Computed values

Q: What does isotropic Eliashberg theory in r2SCAN give for HoBeSi (P-6m2)?
A: The T_c (iso. Eliashberg, r2SCAN) is 0.0 K.